Calculated properties

AlB4N5 (I-4, tetragonal) by WC (remark: doubtful: it includes the strain energy of another functional's geometry) → formation enthalpy -1.18 eV atom⁻¹
CrRh (Pmma, orthorhombic) by LAK (remark: doubtful: it includes the strain energy of another functional's geometry) → formation enthalpy 0.33 eV atom⁻¹
GeRhS (P21/c, monoclinic) by PET-MAD-S 1.6 (machine-learned potential) → formation enthalpy -0.57 eV atom⁻¹
SmMn2Ge2 (I4/mmm) by r²SCAN (remark: doubtful) → formation enthalpy -0.55 eV atom⁻¹
ordered CaAuSi0.75Ge0.25 (R3, rhombohedral) by r²SCAN → formation enthalpy -0.65 eV atom⁻¹
Te4Ti5 (I4/m, tetragonal) by MACE-MPA-0 (machine-learned potential) → formation enthalpy -0.71 eV atom⁻¹
Ga12V (Im-3, cubic) by TM (remark: doubtful: it includes the strain energy of another functional's geometry) → formation enthalpy -0.11 eV atom⁻¹
Hf7O16Pb2 (R-3, rhombohedral) by SevenNet-0 (machine-learned potential) → formation enthalpy -3.19 eV atom⁻¹
Ag2CoSn4 (C2/m, monoclinic) by r²SCAN+rVV10 → formation enthalpy 0.04 eV atom⁻¹
Bi2CoLa4 (Cmmm, orthorhombic) by LDA (remark: doubtful: it includes the strain energy of another functional's geometry) → formation enthalpy -0.65 eV atom⁻¹
HfZrMo2O10 (P-1) by PBEsol → formation enthalpy -2.56 eV atom⁻¹
CoGa3Sc4 (Pmm2, orthorhombic) by BEEF-vdW (remark: doubtful: it includes the strain energy of another functional's geometry) → formation enthalpy -0.50 eV atom⁻¹
Ca2CrO4 (I4/mmm, tetragonal), ferromagnetic order by PBEsol → formation enthalpy -2.68 eV atom⁻¹
AgCu4Sn (C2/m, monoclinic) by r²SCAN → formation enthalpy 0.09 eV atom⁻¹
Ag2Au3Zn (Cmmm, orthorhombic) by PBEsol → formation enthalpy -0.12 eV atom⁻¹
ordered MgS0.5Se0.5 (I41/amd, tetragonal) by TM (remark: doubtful: it includes the strain energy of another functional's geometry) → formation enthalpy -1.42 eV atom⁻¹
AuCuY2 (Fm-3m, cubic) by SCAN+rVV10 → formation enthalpy -0.74 eV atom⁻¹
AuPdSn (F-43m, cubic) by PBEsol → formation enthalpy -0.13 eV atom⁻¹
CoCu4Sn7 (Cmm2, orthorhombic) by PBEsol → formation enthalpy 0.07 eV atom⁻¹
ordered Sn0.5Ge0.5Se0.25Te0.75 (I4/mmm, tetragonal) by r²SCAN → formation enthalpy -0.12 eV atom⁻¹
Ca2CdGe3Pt4 (P-4m2, tetragonal) by revTPSS → formation enthalpy -0.69 eV atom⁻¹
ordered HfTa0.5Nb0.5S4 (P3m1, trigonal) by HSE06 (remark: doubtful: it includes the strain energy of another functional's geometry) → formation enthalpy -1.39 eV atom⁻¹
inverse Heusler AlCoMn2 by r²SCAN (remark: doubtful) → formation enthalpy -0.22 eV atom⁻¹
B2GaIn4P7 (Imm2, orthorhombic) by LDA (remark: doubtful: it includes the strain energy of another functional's geometry) → formation enthalpy -0.09 eV atom⁻¹